Simulation summary

formula & system & method & remark & result \\
\hline
(CH3)2NNH2 adsorbed on the Mo(110) surface precovered with 3.6 × 10^14 PF3/cm² & 1.12 nm² cell & optB88-vdW//rev-vdW-DF2 & the same calculation in rev-vdW-DF2 missed its lab check on clean surfaces & E_ads (negative if bound) -2.32 eV; adsorption energy penalty vs. the clean surface (positive = weaker binding) -0.52 eV \\
CH3 on Cl-covered, Si-terminated TiSi2(111) (C54 phase, Cl coverage 10.3 nm⁻²) & 1.36 nm² cell & r2SCAN+rVV10//rev-vdW-DF2 & the same calculation in rev-vdW-DF2 missed its lab check on clean surfaces; the surface itself rearranges; the layer rearranges into a lower form than its reference; an adsorbed state may be short-lived; the layer has a lower arrangement that the search missed; may include a further rebuilding of the surface & E_ads (negative if bound) -1.76 eV \\
N2O adsorbed on the Ir(111) surface precovered with 7.8 × 10^14 CO/cm² & 1.03 nm² cell & optB88-vdW//rev-vdW-DF2 & the same calculation in rev-vdW-DF2 missed its lab check on clean surfaces; the layer rearranges into a higher form than its reference, and a lower one may exist & E_ads (negative if bound) -0.21 eV; adsorption energy penalty vs. the clean surface (positive = weaker binding) 0.38 eV \\
InMe3 adsorbed on hydroxylated α-Al2O3(1-102), with 4.1 terminal OH and 4.1 bridging OH per nm² & coverage 0.82 per nm², intact & RPBE-D3//r2SCAN+rVV10 & not checked against measurements & adsorption energy E_ads (negative = exothermic) -1.05 eV \\